First-principles data

La–Si co-doped polar o-phase HfO2 (Pca2_1) with La on 6.25% and Si on 3.12% of cation sites, compensated by vacancies on 1.56% of O sites, stress-free, Hf29La2SiO63 SQS supercell, one configuration by DFT-PBEsol (remark: a more distorted form of the stress-free polar phase is lower) => mean static permittivity (at fixed strain) 23.7, static permittivity along the long axis a (at fixed strain) 20.3, static permittivity along b (at fixed strain) 26.3, static permittivity along the polar axis c (at fixed strain) 24.5
Hf0.5Zr0.5O2, tetragonal, S.G. P42/nmc, cation sites 6.25% La and 6.25% Ta, stress-free, Hf14Zr14La2Ta2O64 SQS supercell, one configuration by DFT-r2SCAN (remark: the same calculation in r2SCAN+rVV10 missed its lab check) => mean static permittivity (at fixed strain) 56.1, lowest principal static permittivity (at fixed strain) 21.7, middle principal static permittivity (at fixed strain) 69.1, highest principal static permittivity (at fixed strain) 77.6
(Al, Ta) co-doped monoclinic Hf0.5Zr0.5O2 (P21/c) with 3.12% Al and 3.12% Ta on the cation sites, stress-free, Hf15Zr15AlTaO64 SQS supercell, one configuration by DFT-PBEsol => mean static permittivity (at fixed strain) 19.7, lowest principal static permittivity (at fixed strain) 16.2, middle principal static permittivity (at fixed strain) 20.4, highest principal static permittivity (at fixed strain) 22.4
Sc/Nb co-substituted Pca2₁ ZrO2 (Sc on 3.12% of cation sites, Nb on 3.12% of cation sites), stress-free, Zr30ScNbO64 SQS supercell, one configuration by DFT-PBEsol => mean static permittivity (at fixed strain) 26.8, static permittivity along the long axis a (at fixed strain) 23.1, static permittivity along b (at fixed strain) 29.4, static permittivity along the polar axis c (at fixed strain) 28.0
polar orthorhombic (Pca21) Hf0.5Zr0.5O2 with Ti on 18.8% of the cation sites, stress-free, Hf13Zr13Ti6O64 SQS supercell, one configuration by DFT-HSE06 => mean static permittivity (at fixed strain) 30.2, static permittivity along the long axis a (at fixed strain) 22.8, static permittivity along b (at fixed strain) 32.7, static permittivity along the polar axis c (at fixed strain) 35.1
polar orthorhombic (Pca21) Hf0.5Zr0.5O2 with Ce on 6.25% of the cation sites, (111) film at +2% biaxial strain, one quasi-random Hf15Zr15Ce2O64 cell by r2SCAN+rVV10 (remark: not checked against measurements) => mean static permittivity (at fixed strain) 26.7, static permittivity normal to the film (at fixed strain) 25.3, mean optical permittivity 5.02, static permittivity along the long axis a (at fixed strain) 22.2, static permittivity along b (at fixed strain) 28.8, static permittivity along the polar axis c (at fixed strain) 29.1
polar Pca2₁ phase of Hf0.5Zr0.5O2 with 6.25 cat.% Gd and compensating vacancies on 1.56% of O sites, (001)-oriented film at 0% biaxial strain, single Hf15Zr15Gd2O63 special quasirandom structure by DFT-r2SCAN (remark: not checked against measurements) => mean static permittivity (at fixed strain) 23.8, static permittivity normal to the film (at fixed strain) 25.6, mean optical permittivity 4.81, static permittivity along the long axis a (at fixed strain) 20.5, static permittivity along b (at fixed strain) 25.3, static permittivity along the polar axis c (at fixed strain) 25.6
rutile TiO2 supercell (8 formula units) with 1 Al substituting for Ti and 1 F for O, +2% biaxially strained (110) film, most favorable arrangement found, P1 structure, a ≤ b in the ideal rutile setting, single-domain fixed-strain response at 0 K by r2SCAN+rVV10 with PBEsol's Born charges and ε∞ (remark: this method missed its lab check; the cell is polar, so this may be a frozen ferroelectric's response; undoped rutile TiO2 comes out much too soft) => mean static permittivity 137, static permittivity normal to the film 72.6, static permittivity along a 131, static permittivity along b 131, static permittivity along c 148
rutile TiO2 with 4 Al for Ti and 4 Ta for Ti in 8 formula units, lowest arrangement found, stress-free, space group P-421m, the ideal rutile cell's axes a ≤ b, single domain at 0 K and fixed strain by DFT (LDA) (remark: the same calculation in r2SCAN+rVV10 missed its lab check; undoped rutile TiO2 comes out much too soft) => mean static permittivity 26.6, static permittivity along a 30.9, static permittivity along b 30.9, static permittivity along c 18.0
polar Pca2₁ phase of HfO2 with 3.12 cat.% Ni and compensating vacancies on 1.56% of O sites, stress-free, Hf31NiO63 SQS supercell, one configuration by r2SCAN+rVV10 => mean static permittivity (at fixed strain) 20.5, static permittivity along the long axis a (at fixed strain) 18.5, static permittivity along b (at fixed strain) 22.0, static permittivity along the polar axis c (at fixed strain) 21.2
B-doped, O-deficient tetragonal Hf0.5Zr0.5O2 (P42/nmc) with B on 6.25% of cation sites and compensating vacancies on 1.56% of O sites, stress-free, Hf15Zr15B2O63 SQS supercell, one configuration by DFT-PBEsol (remark: the same calculation in r2SCAN+rVV10 missed its lab check; the tetragonal cell is distorted, and is tetragonal only on average) => mean static permittivity (at fixed strain) 29.7, lowest principal static permittivity (at fixed strain) 25.1, middle principal static permittivity (at fixed strain) 29.2, highest principal static permittivity (at fixed strain) 34.8
Mg-doped m-ZrO2 (P21/c), 3.12 cat% Mg, with 1.56% compensating O vacancies, film constrained in plane to the (111) net of the polar phase, biaxially strained by +2%, own lowest-energy orientation, alloy modeled by one Zr31MgO63 SQS by DFT-PBEsol (remark: not checked against measurements) => mean static permittivity (at fixed strain) 21.6, static permittivity normal to the film (at fixed strain, with its long axis at about 55° to the film's normal, its twofold axis at about 55° to the film's normal and the normal within its obtuse angle) 21.9, mean optical permittivity 5.38, lowest principal static permittivity (at fixed strain) 18.5, middle principal static permittivity (at fixed strain) 22.9, highest principal static permittivity (at fixed strain) 23.6
Ba-doped m-Hf0.5Zr0.5O2 (P21/c), 3.12 cat% Ba, with 1.56% compensating O vacancies, film constrained in plane to the (001) net of the polar phase, biaxially strained by +2%, own lowest-energy orientation, alloy modeled by one Zr16Hf15BaO63 SQS by DFT-PBEsol (remark: not checked against measurements) => mean static permittivity (at fixed strain) 19.7, static permittivity normal to the film (at fixed strain, with its long axis in the film's plane and its twofold axis in the film's plane) 22.1, mean optical permittivity 5.09, lowest principal static permittivity (at fixed strain) 16.7, middle principal static permittivity (at fixed strain) 20.3, highest principal static permittivity (at fixed strain) 22.1
Ruddlesden-Popper Sr3Ti2O7, (001) film at +1% biaxial strain, space group I4/mmm, the ideal Ruddlesden-Popper cell's axes a ≤ b, single domain at 0 K and fixed strain by DFT (LDA) (remark: the same calculation in r2SCAN+rVV10 missed its lab check; functionals disagree on whether it's polar; its symmetry isn't settled) => mean static permittivity 277, static permittivity normal to the film 25.0, static permittivity along a 402, static permittivity along b 402, static permittivity along c 25.0
Mg-doped m-ZrO2 (P21/c), 6.25 cat% Mg, with 3.12% compensating O vacancies, stress-free, Zr30Mg2O62 SQS supercell, one configuration by r2SCAN+rVV10 => mean static permittivity (at fixed strain) 18.7, lowest principal static permittivity (at fixed strain) 16.2, middle principal static permittivity (at fixed strain) 19.6, highest principal static permittivity (at fixed strain) 20.5
Al/Nb co-substituted Pca2₁ HfO2 (Al on 6.25% of cation sites, Nb on 6.25% of cation sites), stress-free, Hf28Al2Nb2O64 SQS supercell, one configuration by DFT-HSE06 => mean static permittivity (at fixed strain) 22.8, static permittivity along the long axis a (at fixed strain) 18.8, static permittivity along b (at fixed strain) 24.9, static permittivity along the polar axis c (at fixed strain) 24.6